dimerized Si(100)-(2×1) with one terminal Si-H bond per dimer atom, etch step (*Si)2(*SiH)Si(NH2) + HCl(g) → (*Si)2SiCl(NH2) + *SiH2 (HCl breaking the Si-Si dimer bond), in-plane cell area of 1.18 nm²; RPBE//r²SCAN+rVV10 (remark: r2SCAN+rVV10 missed its lab check on barriers; a higher saddle may lie on the way); transition-state energy (relative to the separated reactants) 1.24 eV; reverse barrier 1.48 eV
gas-phase reactant complex of MoOCl3 + (CH3)3CNH2 -> MoO((CH3)3CNH)Cl2 + HCl (protolysis), doublet spin state; ωB97X-D3(BJ); entropy at 298 K and 1 bar relative to the separated reactants -199.4 J/(mol K); total Hirshfeld charge on the first reactant's atoms -0.28 e; net spin population on the first reactant's atoms 0.98
bare C54-phase TiSi2(001), surface Ti atom (bonded to H and 8 Si; level with the adsorbate-free surface's top heavy atom) beside intact adsorbed SiH3Cl, coverage 0.64 × 10¹⁴ cm⁻²; RPBE ΔSCF on r²SCAN+rVV10 geometries (remark: its lab check passed, but had no case like this; the thin slab distorts; the surface is metastable, as it has a lower form; at best metastable, as a reacted form is lower); core-level Ti 2p3/2 binding-energy shift (relative to the substrate's own line) 0.54 eV
the transition state of the gas-phase silylation ZnCl2 + Si2Cl6 → Zn(SiCl3)Cl + SiCl4, singlet path; ωB97X-D3(BJ); Si-Cl distance (forming bond) 2.18 Å; Si-Cl Mayer bond order (forming bond) 0.89
gallium nitride (GaN), Sn–vacancy defect pair (Sn_Ga–v_Ga), charge 0, spin 1, about Cs symmetry, nucleus: Ga with 4 N at 1.92 to 1.96 Å, 1.92 Å from the atom with the most spin, mean of 2 alike; HSE06 hybrid DFT; quadrupole coupling eQVzz/h of ⁶⁹Ga 11.6 MHz; field-gradient asymmetry η 0.40; net spin on the atom (in its Voronoi cell) -0.005 electrons; net s spin on the atom (in its PAW sphere) -0.006 electrons; net p spin on the atom (in its PAW sphere) -0.011 electrons; net d spin on the atom (in its PAW sphere) 0.009 electrons
AlSc (Pm-3m, cubic), isolated 3.02 nm thick (111) slab, 31-atomic-layer slab with two Al-terminated surfaces; PBEsol on rescaled r²SCAN geometries (remark: not checked against measurements); excess energy over the bulk crystal (0 K, surplus atoms referred to Al metal) 0.128 eV/atom; excess energy per nominal surface area (0 K, surplus atoms referred to Al metal) 1.64 J/m²
a shorted capacitor of wurtzite AlN (0001) between Ti-ended TiN(111) electrodes, 8 cation planes thick, rock-salt TiN strained to fit the film, abrupt single-domain model, with 1/3 N added for each outermost cation at its top interface, polarized toward the top interface, at the interface that the polarization points away from; r²SCAN+rVV10 (remark: not checked against measurements); areal density of contacts from the film's N to the electrode's Ti 12.0 per nm²; shortest length of contacts from the film's N to the electrode's Ti 2.03 Å; mean length of contacts from the film's N to the electrode's Ti 2.03 Å; areal density of contacts from the film's Al to the electrode's Ti 36.0 per nm²; shortest length of contacts from the film's Al to the electrode's Ti 3.17 Å; mean length of contacts from the film's Al to the electrode's Ti 3.17 Å
hydroxylated (101) face of α-cristobalite SiO2 with 4.9 OH nm⁻² present as single silanols, band of the Si-O stretch of OH bonded to Si (mixed with the bend of OH bonded to Si; motion of the slab's own bonds; the lower in wavenumber of 2 such; one mode per cell) at the reacting site after the step O-SiMe3* + AlMe3 → O-AlMe2* + SiMe4 (earlier: SiMe3(NMe2) binds at O-H and loses NMe2 as HNMe2), simulation cell of 1.6 nm²; DFT (PBEsol) (remark: such values missed their lab check in r2SCAN+rVV10; the product may have lower forms); harmonic wavenumber 906 cm-1